ZnScAsSe (R3m); GGA-PBEsol; volume: 25.0 Å³ per atom
trigonal Ba3HfO9Zr2 (P-3m1), strained +1.12% in shear between [0001] and [11-20]; r²SCAN; energy relative to the unstrained structure: 0.642 meV per atom; shear stress τ: 1.243 GPa
monoclinic ILaN2Sn (P21/m), under 2 GPa pressure; r²SCAN (remark: without LO-TO splitting); highest-frequency Γ mode without LO–TO splitting: 687 1/cm
tetragonal Ag2Se4Zn (I41/a); r²SCAN; heat of formation: -0.08 eV atom⁻¹
MgTiN2 (R-3m); GGA-PBEsol; volume: 9.7 Å³ per atom
HfW4VN6 (P3m1); PET-OMat-S (machine-learned potential) (remark: not the ground state); G_VRH: 70.82 GPa; Young's modulus (Voigt–Reuss–Hill average): 197.8 GPa; stiffness matrix element C11: 429.1 GPa; stiffness matrix element C12: 203.0 GPa; stiffness matrix element C13: 309.4 GPa; stiffness matrix element C33: 390.1 GPa
cubic C4CuGaN4 (P-43m), under uniaxial strain of +1.5% in the [111] direction, other dimensions fixed; HSE; theoretical band-gap energy: 4.66 eV
cubic LaNbO6Sr2 (Fm-3m); LDA (remark: doubtful: it includes the strain energy of another functional's geometry); heat of formation: -3.21 eV atom⁻¹